DFT results

r2SCAN+rVV10 run on PaLiBr4 [C2/m] finished: exfoliation energy = 11.7 meV/Å², exfoliation energy = 53 meV/atom, exfoliation energy from a better stacking = 11.9 meV/Å²
r2SCAN+rVV10 run on ScSAt [Pmmn] finished: exfoliation energy = 14.7 meV/Å², exfoliation energy = 49 meV/atom, layer ionisation energy = 5.89 eV, layer electron affinity = 4.19 eV
r2SCAN+rVV10 run on VFeSe2 [P-4m2] finished: exfoliation energy = 20.6 meV/Å², exfoliation energy = 72 meV/atom, layer states at Fermi level = 0.40 per eV per atom, layer work function = 4.98 eV
r2SCAN+rVV10 run on In2SiS3 [P-1] finished: exfoliation energy = 21.5 meV/Å², exfoliation energy = 92 meV/atom, layer ionisation energy = 5.40 eV, layer electron affinity = 2.89 eV
r2SCAN+U+rVV10 run on Mn3NaBr8 [C2/m] finished: exfoliation energy = 12.6 meV/Å², exfoliation energy = 55 meV/atom, layer states at Fermi level = 0.46 per eV per atom, layer work function = 6.88 eV
r2SCAN+rVV10 run on Nb2TaS6 [C2/m] finished: exfoliation energy = 21.9 meV/Å², exfoliation energy = 72 meV/atom, exfoliation energy from a better stacking = 24.3 meV/Å², layer states at Fermi level = 0.41 per eV per atom, layer work function = 5.52 eV
r2SCAN+rVV10 run on PtTeSe4 [C2/m] finished: exfoliation energy = 19.9 meV/Å², exfoliation energy = 83 meV/atom, exfoliation energy from a better stacking = 21.4 meV/Å²
r2SCAN+rVV10 run on SnS [Pnma] finished: exfoliation energy = 28.7 meV/Å², exfoliation energy = 167 meV/atom, layer ionisation energy = 5.29 eV
r2SCAN+rVV10 run on Pr2GeBrCl [P3m1] (remark: 4f levels left out) finished: exfoliation energy = 13.6 meV/Å², exfoliation energy = 44 meV/atom, layer step in vacuum level = 0.24 eV, layer thickness between outermost nuclei = 6.77 Å
r2SCAN+rVV10 run on BiSb7Te12 [C2/m] finished: exfoliation energy = 19.9 meV/Å², exfoliation energy = 64 meV/atom, layer ionisation energy = 5.15 eV, layer electron affinity = 4.21 eV
r2SCAN+rVV10 run on PaSeBr [Pmmn] finished: exfoliation energy = 16.6 meV/Å², exfoliation energy = 60 meV/atom, layer states at Fermi level = 0.44 per eV per atom, layer work function = 4.57 eV, layer thickness between outermost nuclei = 6.55 Å
r2SCAN+rVV10 run on ScBr3 [R-3] finished: exfoliation energy = 11.9 meV/Å², exfoliation energy = 57 meV/atom, layer ionisation energy = 7.59 eV, layer electron affinity = 4.14 eV
r2SCAN+rVV10 run on TaCo2Te2 [Pnma] finished: exfoliation energy = 23.5 meV/Å², exfoliation energy = 51 meV/atom, layer states at Fermi level = 0.29 per eV per atom, layer work function = 4.39 eV, layer thickness between outermost nuclei = 5.86 Å
r2SCAN+rVV10 run on NbTa2Te6 [C2/m] finished: exfoliation energy = 27.1 meV/Å², exfoliation energy = 107 meV/atom, layer states at Fermi level = 0.52 per eV per atom, layer work function = 4.97 eV, layer thickness between outermost nuclei = 3.95 Å
r2SCAN+rVV10 run on GaSiTe [R-3m] finished: exfoliation energy = 16.3 meV/Å², exfoliation energy = 37 meV/atom, layer ionisation energy = 5.28 eV
r2SCAN+rVV10 run on V2CS2 [P-3m1] finished: exfoliation energy = 25.9 meV/Å², exfoliation energy = 42 meV/atom, layer states at Fermi level = 0.30 per eV per atom, layer work function = 5.70 eV, layer thickness between outermost nuclei = 5.30 Å
r2SCAN+rVV10 run on Ni3Sr2 [P-3m1] finished: exfoliation energy = 54.7 meV/Å², exfoliation energy = 156 meV/atom, layer states at Fermi level = 0.65 per eV per atom, layer work function = 3.07 eV, layer net moment = 1.09 μB per formula unit
r2SCAN+rVV10 run on PtPd2Se6 [C2/m] finished: exfoliation energy = 20.7 meV/Å², exfoliation energy = 81 meV/atom, exfoliation energy from a better stacking = 26.3 meV/Å²
r2SCAN+rVV10 run on ordered Hg0.5Cd0.5Te [Pbcn] finished: exfoliation energy = 22.2 meV/Å², exfoliation energy = 113 meV/atom, layer ionisation energy = 5.70 eV
r2SCAN+rVV10 run on InZnF3 [Cmcm] finished: exfoliation energy = 26.1 meV/Å², exfoliation energy = 63 meV/atom, exfoliation energy without relaxing the layer = 35.0 meV/Å², exfoliation energy from a better stacking = 31.7 meV/Å²
r2SCAN+rVV10 run on AlCuP2S6 [R3] finished: exfoliation energy = 18.3 meV/Å², exfoliation energy = 56 meV/atom, layer step in vacuum level = 0.64 eV, layer thickness between outermost nuclei = 3.21 Å
r2SCAN+rVV10 run on AlSbSe4 [C2/m] finished: exfoliation energy = 16.6 meV/Å², exfoliation energy = 66 meV/atom, exfoliation energy from a better stacking = 18.4 meV/Å², layer states at Fermi level = 0.24 per eV per atom, layer band overlap = 0.21 eV
r2SCAN+rVV10 run on C10H11NO8Zn [P21] finished: exfoliation energy = 56.6 meV/Å², exfoliation energy = 43 meV/atom, exfoliation energy without relaxing the layer = 77.9 meV/Å², layer ionisation energy = 6.94 eV
r2SCAN+rVV10 run on PuOI [P4/nmm] finished: exfoliation energy = 17.1 meV/Å², exfoliation energy = 46 meV/atom, layer ionisation energy = 4.63 eV
r2SCAN+rVV10 run on In3SeF7 [P3m1] finished: exfoliation energy = 5.8 meV/Å², exfoliation energy = 21 meV/atom, exfoliation energy from a better stacking = 10.3 meV/Å², layer step in vacuum level = 0.19 eV, layer thickness between outermost nuclei = 2.88 Å
r2SCAN+rVV10 run on SnTe2 [R-3m] finished: exfoliation energy = 18.9 meV/Å², exfoliation energy = 95 meV/atom, layer work function = 5.33 eV, layer thickness between outermost nuclei = 3.50 Å, layer strain when freed = -2.0 %
r2SCAN+rVV10 run on HfSeS [C2/m] finished: exfoliation energy = 15.8 meV/Å², exfoliation energy = 62 meV/atom, exfoliation energy from a better stacking = 17.7 meV/Å²
r2SCAN+rVV10 run on TiSe2 [R-3m] finished: exfoliation energy = 13.5 meV/Å², exfoliation energy = 49 meV/atom, exfoliation energy from a better stacking = 21.8 meV/Å², layer states at Fermi level = 0.21 per eV per atom, layer band overlap = 0.24 eV
r2SCAN+rVV10 run on SbOF3 [P-1] finished: exfoliation energy = 11.1 meV/Å², exfoliation energy = 35 meV/atom, layer ionisation energy = 10.16 eV
r2SCAN+rVV10 run on GaYS3 [Ama2] finished: exfoliation energy = 10.9 meV/Å², exfoliation energy = 27 meV/atom, exfoliation energy from a better stacking = 15.0 meV/Å², layer ionisation energy = 7.18 eV, layer electron affinity = 4.76 eV
r2SCAN+rVV10 run on Mn2EuO8 [P-3m1] finished: exfoliation energy = 28.2 meV/Å², exfoliation energy = 81 meV/atom, layer states at Fermi level = 0.37 per eV per atom, layer work function = 6.74 eV
r2SCAN+rVV10 run on C6H8O4Zn [P-1] finished: exfoliation energy = 11.5 meV/Å², exfoliation energy = 10 meV/atom, layer ionisation energy = 6.23 eV, layer electron affinity = 0.63 eV, layer thickness between outermost nuclei = 10.10 Å